At the r²SCAN level, Cs2SiB4O9 [C2] shows a depth of the self-trapped hole's level of 2.76 eV and a hole self-trapping energy of 1.30 eV.

At the r²SCAN level, barium zincate (BaZnO2) [P3121] shows a depth of the self-trapped hole's level of 0.81 eV and a hole self-trapping energy of 0.29 eV.

At the r²SCAN level, Ba3Hf2O7 [I4/mmm] shows a depth of the self-trapped hole's level of 1.46 eV and a hole self-trapping energy of 0.48 eV.

At the r²SCAN level, CsBSe3 [P21/c] shows a depth of the self-trapped hole's level of 0.62 eV and a hole self-trapping energy of 0.13 eV.

According to r²SCAN, Li2MgGeO4 [Pmn21] has a depth of the self-trapped hole's level of 2.20 eV and a hole self-trapping energy of 0.88 eV.

According to r²SCAN, yttrium disulfide (YS2) [C2/m] has a depth of the self-trapped hole's level of 0.68 eV and a hole self-trapping energy of 0.005 eV.

At the r²SCAN level, Ca3Ta2O8 [I41/a] shows a depth of the self-trapped hole's level of 2.73 eV and a hole self-trapping energy of 1.13 eV.

At the r²SCAN+rVV10 level, strontium orthostannate (Sr2SnO4) [Pbam] shows a depth of the self-trapped hole's level of 1.64 eV and a hole self-trapping energy of 0.61 eV.

According to r²SCAN+rVV10, AuSbSO2F6 [P21/c] has a depth of the self-trapped hole's level of 1.26 eV and a hole self-trapping energy of 0.60 eV.

According to r²SCAN, diopside (calcium magnesium metasilicate) has a depth of the self-trapped hole's level of 2.25 eV and a hole self-trapping energy of 0.909 eV.

At the r²SCAN level, Al2Se2S [Imm2] shows a depth of the self-trapped hole's level of 0.88 eV and a hole self-trapping energy of 0.18 eV.

At the r²SCAN level, TiGeO4 [Cmmm] shows a depth of the self-trapped hole's level of 0.84 eV and a hole self-trapping energy of 0.071 eV.

At the r²SCAN+rVV10 level, delafossite YCuO2 [R-3m] shows a depth of the self-trapped hole's level of 0.65 eV and a hole self-trapping energy of 0.154 eV.

According to r²SCAN, scheelite calcium tungstate has a depth of the self-trapped hole's level of 1.65 eV, a hole self-trapping energy of 0.45 eV and a depth of the level of a hole self-trapped on O of 1.65 eV.

At the r²SCAN level, forsterite (magnesium orthosilicate) [Pnma] shows a depth of the self-trapped hole's level of 2.14 eV, a hole self-trapping energy of 0.74 eV and a depth of the level of a hole self-trapped on O of 2.14 eV.

According to r²SCAN, potassium tetraselenoantimonate (K3SbSe4) [R3c] has a depth of the self-trapped hole's level of 0.85 eV and a hole self-trapping energy of 0.16 eV.